We ran optB88-vdW//r2SCAN+rVV10 on the reaction O-H* + Ru(tmm)(CO)3 → O-Ru(CO)3(tmm·H)* (Ru(tmm)(CO)3 = tricarbonyl(trimethylenemethane)ruthenium) on amorphous Al2O3 with 7.2 OH per 100 Å² of surface (1.11 nm² cell) (remark: r2SCAN+rVV10 missed its lab check on barriers; a lower path may exist; one patch of a glass that a learned potential made; the slab has a lower form) and found that its activation barrier (from the adsorbed state) is 0.96 eV and its transition-state energy (relative to the separated reactants) is 0.05 eV.
We ran HSE06-D3(BJ)//r2SCAN+rVV10 with a CCSD(T) cluster correction on the etch step (*O)3Si(SH) + HF(g) + H2O(g) → (*O)3SiF + H2O(g) + H2S(g) (HF replacing SH, with H2O as the proton's relay) on hydroxylated α-cristobalite SiO2(101) (4.9 OH/nm², single silanols) (1.63 nm² cell) (remark: r2SCAN+rVV10 missed its lab check on barriers) and found that its activation barrier (from the adsorbed state) is 1.44 eV, its transition-state energy (relative to the separated reactants) is 0.31 eV and its reverse barrier (from the adsorbed products) is 1.99 eV.
When the reaction [C5H7O2]* + Hf(OtBu)4 → OtBu* + [C5H7O2]Hf(OtBu)3 (Hf(OtBu)4 = tetrakis(tert-butoxo)hafnium) at a full inhibitor layer of acetylacetone (enol) (bound by Hacac + NH2* → C5H7O2* + NH3; 3.4 per nm²) on a-Si3N4 slab terminated by NH2 (4.3 nm⁻²) and NH (4.3 nm⁻²) (1.16 nm² cell) is calculated with optB88-vdW//r2SCAN+rVV10 (remark: not checked against measurements; crowded by its periodic images; from a constrained structure, not a true saddle; its edge-sharing tetrahedra may be unusually reactive; one patch of a glass that a learned potential made; the slab has a lower form), the activation barrier (from the adsorbed state) is 7.23 eV.
When the etch step (*Si)SiF3 + H2O(g) → *SiH + SiF3(OH)(g) (H2O breaking the last Si-Si back bond; once the site has reacted with 2 HF) on H-Si(110) surface with each top Si atom singly terminated (1.25 nm² cell) is calculated with r2SCAN+rVV10 (remark: this method missed its lab check on barriers), the activation barrier (from the adsorbed state) is 1.05 eV and the transition-state energy (relative to the separated reactants) is 0.89 eV.
We ran optB88-vdW//r2SCAN+rVV10 on the reaction Ru(EtCp)* + H2 → RuH(EtCp)* + H* (with that H on an atom that held the fragment) on O-Ru(EtCp)* on amorphous TiO2 (4.1 OH nm⁻²) formed from Ru(EtCp)2 and O-H* by EtCpH elimination (1.46 nm² cell) (remark: not checked against measurements; includes a rearrangement of the surface; one patch of a glass that a learned potential made; the adsorbed molecule has a nearly broken bond) and found that its activation barrier (from the adsorbed state) is 0.64 eV.
When the etch step HBr(g) → Br (on 1 Hf) + H (on 1 O) (HBr splitting its H-Br bond, starting over Hf and O) on fluorinated monoclinic HfO2(001), with 7.6 bridging F per nm² (1.06 nm² cell) is calculated with r2SCAN+rVV10 (remark: not checked against measurements; no saddle was found; the surface is metastable, as it has a lower form), the activation barrier (from the start of the path) is 0.00 eV.
We ran RPBE//r2SCAN+rVV10 on the reaction Si (second layer) + Ge (top layer) → Si (top layer) + Ge (second layer) (direct exchange between the top two layers; the two bonded atoms swap places directly, with no adatom or vacancy to help) on clean Ge(001)-2×1 (2.56 nm² cell) (remark: not checked against measurements) and found that its activation barrier is 1.42 eV and its reverse barrier is 1.07 eV.
When the etch step (*Ge)2(*GeH)GeH + MeOH(g) → (*Ge)2(*GeH)Ge(OCH3) + H2(g) (MeOH replacing H) on germanium (100) surface in the 2×1 reconstruction with one hydrogen atom at each end of every dimer (1.28 nm² cell) is calculated with HSE06-D3(BJ)//r2SCAN+rVV10 with a CCSD(T) cluster correction (remark: r2SCAN+rVV10 missed its lab check on barriers), the activation barrier (from the adsorbed state) is 1.98 eV, the transition-state energy (relative to the separated reactants) is 1.69 eV, the reverse barrier (from the adsorbed products) is 1.90 eV and the overall barrier (largest rise from any state to a later one, desorption included) is 1.98 eV.
We ran ωB97M-V//r2SCAN+rVV10 on the reaction Ge2H6(g) → GeH3* + GeH3* (dissociative adsorption; GeH3 goes to the Si atom and GeH3 to the C atom) at the two atoms of one dimer (bare Si and bare C) on otherwise H-covered Si(001)-2×1 (2.36 nm² cell) (remark: r2SCAN+rVV10 missed its lab check on barriers) and found that its activation barrier (from the adsorbed state) is 0.61 eV, its transition-state energy (relative to the separated reactants) is 0.18 eV and its overall barrier (largest rise from any state to a later one) is 0.61 eV.